NH4VO2(SO4)·3H2O (space group P2_1), valence-band holes by r2SCAN + spin-orbit coupling (remark: The holes are so heavy that they may hop rather than move in bands, which the calculation assumes) => maximum power factor per unit relaxation time (PF/τ) at 300 K 2.0 ×10¹⁰ W/(m K² s), maximum power factor per unit relaxation time (PF/τ) at 600 K 1.9 ×10¹⁰ W/(m K² s), maximum power factor per unit relaxation time (PF/τ) at 900 K 2.0 ×10¹⁰ W/(m K² s)
AlGeS (space group R-3m), electrons in the conduction band by r2SCAN + spin-orbit coupling (remark: The undoped crystal's own electrons and holes change the coefficient by 10 μV/K or more up to 10¹⁸ per cm³ at 600 K and up to 10¹⁹ at 900 K, and the second set's often at heavier doping and lower temperature too. Those values hang on the gap, and on giving electrons and holes the same relaxation time. r2SCAN usually makes a gap too narrow. HSE06 gives these bands a gap of 0.78 eV) => absolute Seebeck coefficient S(T = 300 K) at doping level N = 1e+18 cm⁻³ -564 uV/K, absolute Seebeck coefficient S(T = 300 K) at doping level N = 1e+19 cm⁻³ -366 uV/K, absolute Seebeck coefficient S(T = 300 K) at doping level N = 1e+20 cm⁻³ -176 uV/K, absolute Seebeck coefficient S(T = 300 K) at doping level N = 1e+21 cm⁻³ -50 uV/K
MnV3O8 (space group Cm) by r2SCAN+U => mean vibrational wavenumber of the Mn sublattice 258 cm-1, mean vibrational wavenumber of the V sublattice 327 cm-1, mean vibrational wavenumber of the O sublattice 421 cm-1
Sc2Ir5P2 (space group P4/mmm) by r²SCAN => a-axis plasma energy 3.6 eV, plasma energy along the c axis 2.9 eV